{"compound": "MAX-phase GaSc2C", "method": "r2SCAN+SOC", "enthalpy of formation [eV/atom]": -0.67}
{"compound": "LuFrTe2", "space_group": "P63/mmc", "method": "DFT-r2SCAN", "remark": "without LO-TO splitting", "ω_max(Γ) [cm-1]": 154}
{"compound": "PbCO2Cl", "space_group": "C2/m", "system": "under biaxial strain of +2% in the (010) plane", "method": "DFT-r2SCAN", "lowest zone-center optical phonon frequency (negative if imaginary) [cm-1]": 34.49, "average ε∞": 4.079, "static refractive index n(0) averaged over directions": 2.020}
{"compound": "AlGaIn2Sb4", "space_group": "P-4m2", "method": "mTASK", "calculated direct band gap [eV]": 0.875}